DFT results

When a Ga atom (with a share of the trapped electrons; neighbours O at 1.92, 2.01 and 2.09 Å; nearest metal Zn at 2.44 Å; 1.55 Å from the defect) at an O vacancy (charge 0; the missing O was bonded to 2 Ga and 1 Zn; nearest metals Zn at 1.5 Å, Ga at 1.5 Å, Ga at 2.6 Å, In at 3.3 Å and In at 3.8 Å) in InGaZnO4 in a low-density amorphous state at 5.24 g/cm³ is calculated with HSE06 ΔSCF on r2SCAN geometries (remark: not checked against measurements; a learned potential made the glass; includes a lasting rearrangement of the glass), the Ga 2p BE shift vs. mean Ga BE of the defect-free film is -0.42 eV.